First-principles data

With r²SCAN, we obtain for vacancy-mediated beryllium diffusion in niobium mononitride in P-6m2, no. 187 (on Nb's site, paired with a vacancy of Nb) (remark: not checked against measurements; activation energies built on it missed their lab check) a migration barrier (within the (001) plane) of 2.76 eV, a upper bound on the migration barrier (in all three dimensions) of 2.94 eV and a top of the highest hop in which the guest moves (above the lowest guest-vacancy pair) of 0.83 eV.
With RPBE, we obtain for diffusion of the interstitial C along the coincidence interface of Al3Sc(111) with Ru(0001) (matched at 3:13 surface cells, rotated by 16.1°, Ru strained by 2.7% and 2.7%) (remark: the same calculation in r2SCAN missed its lab check; an idealized interface) a migration barrier (along [10-1]) of 1.41 eV, a migration barrier (along [-12-1]) of 1.41 eV, a migration barrier in the easiest direction minus the bulk's of -0.34 eV and a migration barrier in the easiest direction minus the bulk's, plus the segregation energy of -0.89 eV.
Calculations on Os migration by the vacancy mechanism in NiSi2 in Fm-3m (on Ni's site, paired with a vacancy of Ni) with optB86b-vdW on r2SCAN geometries (remark: not checked against measurements; activation energies built on it missed their lab check) yield a migration barrier (in all three dimensions) of 4.11 eV and a top of the highest hop in which the guest moves (above the lowest guest-vacancy pair) of 4.11 eV.
With optB86b-vdW on r2SCAN geometries, we obtain for vacancy-mediated titanium diffusion in OsAl intermetallic in Pm-3m, no. 221 (starting from Ti on Os's site and a vacancy of Os, whose lowest pair has Ti moved to Al's site) (remark: not checked against measurements; an upper bound; activation energies built on it missed their lab check) a migration barrier (in all three dimensions) of 3.13 eV and a top of the highest hop in which the guest moves (above the lowest guest-vacancy pair) of 1.75 eV.
Calculations on Ga_i diffusion in zinc-blende aluminum arsenide in F-43m, no. 216 (path: the lowest for long-range travel, charge +1) with PBEsol (remark: not checked against measurements) yield a migration barrier of 1.41 eV, a migration volume (positive if pressure raises the barrier) of 7.2 Å³, a slope of the migration barrier with tensile biaxial strain in the (001) plane (minimum over orientations) of -39 meV/%, a slope of the migration barrier with tensile biaxial strain in the (001) plane (maximum over orientations) of -19 meV/%, a slope of the migration barrier with tensile strain under uniaxial stress along [110] (minimum over orientations) of -74 meV/% and a slope of the migration barrier with tensile strain under uniaxial stress along [110] (maximum over orientations) of 36 meV/%.
Calculations on diffusion of the O interstitial or interstitialcy along the (11-21) twin boundary in WC-type TaN with r²SCAN (remark: not checked against measurements) yield a migration barrier (along [1-100]) of 3.10 eV, a migration barrier (along [11-2-6]) of 3.10 eV, a migration barrier in the easiest direction minus the bulk's of -1.15 eV and a migration barrier in the easiest direction minus the bulk's, plus the segregation energy of -2.39 eV.
With RPBE, we obtain for diffusion of the Co vacancy along the coincidence interface of B20 CoSi(001) with Ru(0001) (matched at 5:15 surface cells, rotated by 11.6°, Ru strained by 2.5% and -1.4%) (remark: the same calculation in r2SCAN missed its lab check; an idealized interface; not relaxed in its magnetic state; the interface was relaxed in a higher electronic state) a migration barrier (along [100]) of 2.27 eV and a migration barrier (along [010]) of 2.27 eV.
With RPBE, we obtain for the Si surface vacancy on C11b MoSi2(103) with Mo/Si termination (ideal cut) (remark: the same calculation in r2SCAN missed its lab check on pure metals' adatoms; this ideal face wouldn't be stable in equilibrium) a migration barrier (along [010]) of 0.92 eV and a migration barrier (across [010]) of 1.72 eV.
With r²SCAN, we obtain for the Pt vacancy at the Si-terminated Pt2Si(110) surface (I4/mmm structure) (ideal cut, lowest-energy termination) (remark: this method missed its lab check on pure metals' adatoms; may not be converged with the cell's size) a migration barrier (across [-110]) of 1.21 eV and an activation energy of diffusion, formation plus migration (across [-110], stoichiometric crystal at 300 °C) of 1.68 eV.
With optB86b-vdW on r2SCAN geometries, we obtain for Ni_i diffusion in iridium monosilicide in Pnma, no. 62 (axes b < a < c) (remark: not checked against measurements) a migration barrier (along [010]) of 1.92 eV, a migration barrier (in all three dimensions) of 2.45 eV and a solution energy at the highest saddle (against bulk Ni) of 2.58 eV.
Calculations on vacancy-mediated aluminum diffusion in dinickel silicide in Pnma, no. 62 (on Ni's site, paired with a vacancy of Ni, axes b < a < c) with PBEsol on r2SCAN geometries (remark: not checked against measurements; activation energies built on it missed their lab check) yield a migration barrier (along [100]) of 1.38 eV, a upper bound on the migration barrier (in all three dimensions) of 1.68 eV and a top of the highest hop in which the guest moves (above the lowest guest-vacancy pair) of 1.12 eV.
Calculations on diffusion of the pair of substitutional Ag and a vacancy on Ni sites along the Σ5 (310)[001] symmetric tilt grain boundary in CsCl-type NiAl with PBEsol (remark: not checked against measurements; a path might leave an antisite behind; a lower path may exist) yield a migration barrier (along [1-30]) of 3.92 eV, a migration barrier in the easiest direction minus the bulk's of -0.50 eV and a migration barrier in the easiest direction minus the bulk's, plus the segregation energy of -2.00 eV.